Calculated properties

DFT-r2SCAN predicts that a 2D sheet of TiSe2 (titanium diselenide) (bilayer, 180° twist, Se above subsurface Se) has a density of states within about 0.2 eV of the Fermi level of 0.240 states/eV per atom.
DFT-PBE gives trigonal HfMoCN [P-3m1] ((2+2) SL) a density of 10.84 g/cm³, a mean distance to the nearest neighbour of 2.241 Å, a lattice constant a of 3.058 Å, a lattice constant c of 11.37 Å, a mean distance from N to its 6 nearest neighbours of 2.265 Å and a mean distance from C to its 6 nearest neighbours of 2.268 Å.
LAK predicts that tetragonal BaSrHfZrO6 [P4mm] ((1+1) SL) has a calculated band gap of 4.0 eV.
r2SCAN+rVV10 predicts that a 2D sheet of TaSe2 (tantalum diselenide) (2L, θ = 180°, Se-over-hollow registry) has a calculated band gap of 0.0 eV.
DFT-PBE predicts that tetragonal AlInMnNi [P4/mmm] ((2+2) SL) has a density of 7.271 g/cm³, a mean distance to the nearest neighbour of 2.624 Å, a lattice constant a of 2.923 Å, a lattice constant c of 13.65 Å, a mean distance from Al to its 13 nearest neighbours of 2.702 Å and a mean distance from In to its 13 nearest neighbours of 2.897 Å.
rVV10 predicts that monoclinic PtPdTe2Se2 [P2/m] ((1+1) SL) (remark: doubtful: it includes the strain energy of another functional's geometry) has a formation energy of -0.2 eV per atom.
DFT (LDA) predicts that a 2D sheet of MnBi2Te4 has an electron affinity of 4.5 eV.
DFT-HSE06 gives a 2D sheet of WSeTe (double layer, interlayer rotation 180°, Te at the Se top site) (remark: doubtful) an ionization potential of 5.7 eV.
rev-vdW-DF2 predicts that a 2D sheet of Ge2Sb2S5 (untwisted bilayer, S over a subsurface S site of the other layer) has an ionization potential of 5.6 eV.
DFT-PBE predicts that orthorhombic VGeO4 [Cmmm] ((1+1) SL) has a net magnetic moment of 0.2 μB per atom.
PET-OMAD-S (machine-learned potential) predicts that hexagonal Ta6BSi2 [P-62m] has a bulk modulus of 205 GPa.
DFT-PBE predicts that BaSrTi2O6 [P4/mmm] (1 + 1 superlattice) has a mean electron effective mass of 0.57 electron masses.
HSE06@PBE gives rhombohedral In2AlGaO6 [R3] ((2+2) SL) a calculated band gap of 3.4 eV.
rSCAN gives a 2D sheet of Bi2Te2Se (parallel bilayer, Te-on-Se stacking) a calculated band gap of 0.7 eV.
SCAN gives a sheet of WS2 (two layers, parallel, S over S) an ionization potential of 5.8 eV.
revPBE+D3(BJ) predicts that orthorhombic SrCa [Pmmn] ((2+2) SL) has a density of states within about 0.4 eV of the Fermi level of 1.165 states/eV per atom.